When the (101) surface of La2Te4O11 (C2/c) (ending in Te over O, from the bulk band edges) is calculated with HSE, the valence band maximum below the vacuum level is 6.3 eV. We ran HSE on the (010) surface of C7H8BNO2 (P2_12_12_1, no. 19) (H (out of H2N) termination above 2 H (out of H2O), C (out of CH), C2H (out of C3H2), O, CH (out of C3H2), H (out of CH), 2 C, B, H, O (out of H2O), HN (out of H2N) and C, from the bulk band edges) and found that its valence band maximum below the vacuum level is 6.4 eV. When the (011) surface of SrYCuSe2S (Cmcm, no. 63) (Cu termination above Se, from the bulk band edges) is calculated with r²SCAN, the valence band maximum below the vacuum level is 5.5 eV. We ran r²SCAN+U on the (010) surface of Sr2VO(PO4)2 (Cc, no. 9) (2 O termination above Sr and P, from the bulk band edges) and found that its valence band maximum below the vacuum level is 5.7 eV. When the (101) surface of Sr3SnS4 (I4/mmm, no. 139) (half a layer of SnS termination above SrS, from the bulk band edges) is calculated with r²SCAN+rVV10, the valence band maximum below the vacuum level is 4.2 eV. We ran r²SCAN on the (001) surface of Zn3BeS4 (I-42m) (ending in half a plane of Zn over 2 S, from the bulk band edges) and found that its valence band maximum below the vacuum level is 5.8 eV. When the (100) surface of KCN (Pmmn, no. 59) (KCN termination above KCN, from the bulk band edges) is calculated with HSE, the valence band maximum below the vacuum level is 7.1 eV. When the (100) surface of GaAs (half a layer of Ga termination above As, from the bulk band edges) is calculated with r²SCAN, the valence band maximum below the vacuum level is 4.8 eV. Measurements on it find an ionisation energy of 5.4 eV (single crystal, (100) face, 298 K, photoemission yield spectroscopy). We ran HSE on the (100) surface of SrSc2S4 (Pnma, no. 62) (Sr termination above S, from the bulk band edges) and found that its valence band maximum below the vacuum level is 5.1 eV. When the (001) surface of Be2SnGeP4 (I-4) (ending in half a plane of P over BeGe, from the bulk band edges) is calculated with r²SCAN, the valence band maximum below the vacuum level is 5.7 eV. We ran r²SCAN+rVV10 on the (001) surface of ReOF4 (C2/c, no. 15) (F (out of ReF2) termination above O, F, Re, 2 F, F, F, ReF (out of ReF2), F, O, O, F, ReF2, O, F, F, Re, F, 2 F, 2 F, F, Re, F, F, O, ReF2 and F, from the bulk band edges) and found that its valence band maximum below the vacuum level is 6.9 eV. When the (001) surface of InSb2S4Cl (C2/m, no. 12) (SbS termination above S, from the bulk band edges) is calculated with r²SCAN+rVV10, the valence band maximum below the vacuum level is 5.5 eV. When the (110) surface of Al2S3 (I41/amd) (ending in half a plane of Al3S6 over Al, from the bulk band edges) is calculated with r²SCAN, the valence band maximum below the vacuum level is 6.5 eV. When the (001) surface of Na2CO3 (C2/m) (ending in half a plane of Na over 2 O, from the bulk band edges) is calculated with HSE, the valence band maximum below the vacuum level is 4.9 eV. We ran r²SCAN on the (110) surface of CdZnS2 (Pmc21) (ending in CdZnS2 over CdZnS2, from the bulk band edges) and found that its valence band maximum below the vacuum level is 6.2 eV. We ran r²SCAN on the (001) surface of monazite-type YPO4 (O termination above 2 O, from the bulk band edges) and found that its valence band maximum below the vacuum level is 8.2 eV. When the (010) surface of BaUO4 (Pbcm, no. 57) (2 O termination above O, from the bulk band edges) is calculated with r²SCAN, the valence band maximum below the vacuum level is 5.7 eV. We ran r²SCAN on the (1-10) surface of Zn3(HPO4)(SeO3)2·H2O (P-1, no. 2) (O termination above half a layer of O, half a layer of Se, H, half a layer of O, ZnSe, O and O, from the bulk band edges) and found that its valence band maximum below the vacuum level is 7.8 eV. We ran r²SCAN on the (011) surface of BaCuO2(O2) (P-1, no. 2) (BaO termination above O, from the bulk band edges) and found that its valence band maximum below the vacuum level is 4.5 eV. We ran r²SCAN on the (21-30) surface of hexagonal GdInO3 (half a layer of O termination above 0.5 In (out of GdInO), half a layer of O, GdIn0.5O2 (out of GdInO3) and GdInO3, from the bulk band edges) and found that its valence band maximum below the vacuum level is 5.8 eV. We ran HSE on the (110) surface of Ag3(NO3)2(N3) (Cmc21) (ending in Ag over O, from the bulk band edges) and found that its valence band maximum below the vacuum level is 6.5 eV. When the (0001) surface of LaSc(PO4)2 (P-3m1, no. 164) (half a layer of LaO2 termination above P, from the bulk band edges) is calculated with r²SCAN, the valence band maximum below the vacuum level is 5.3 eV. When the (11-20) surface of MgInGaF6 (P312, no. 149) (F termination above F and F, from the bulk band edges) is calculated with r²SCAN, the valence band maximum below the vacuum level is 6.6 eV. We ran r²SCAN on the (102) surface of Cu2GaBS4 (I-4, no. 82) (S termination above Cu2GaBS2, from the bulk band edges) and found that its valence band maximum below the vacuum level is 5.5 eV. We ran r²SCAN+U on the (111) surface of Y2NiMnO6 (P21/c) (ending in 3 O over O, from the bulk band edges) and found that its valence band maximum below the vacuum level is 6.5 eV. When the (010) surface of La3SbO3 (C2/m, no. 12) (La3SbO3 termination above La3SbO3, from the bulk band edges) is calculated with r²SCAN, the valence band maximum below the vacuum level is 2.6 eV. We ran HSE on the (102) surface of MgZn3S4 (I-42m) (ending in MgZn3S4 over MgZn3S4, from the bulk band edges) and found that its valence band maximum below the vacuum level is 6.9 eV. We ran HSE on the (10-11) surface of α-NaFeO2-type KBiSe2 (half a layer of Bi termination above Se, from the bulk band edges) and found that its valence band maximum below the vacuum level is 4.9 eV. When the (011) surface of kotoite-type Cd3(BO3)2 (O termination above CdO, from the bulk band edges) is calculated with r²SCAN, the valence band maximum below the vacuum level is 5.8 eV. We ran HSE on the (010) surface of Ba2SrAs4 (Fdd2, no. 43) (BaAs termination above SrAs2, from the bulk band edges) and found that its valence band maximum below the vacuum level is 3.6 eV. We ran r²SCAN+U on the (10-11) surface of Tl2Nb6VCl18 (R-3, no. 148) (Cl termination above V, from the bulk band edges) and found that its valence band maximum below the vacuum level is 5.2 eV. When the (001) surface of YBiO3 (Pnma, no. 62) (2 O termination above O, from the bulk band edges) is calculated with r²SCAN, the valence band maximum below the vacuum level is 4.9 eV.